Computed values

When sodalite-type Ca₄Al₆O₁₃ is calculated with HSE06, the enthalpy of formation is -3.1 eV/atom.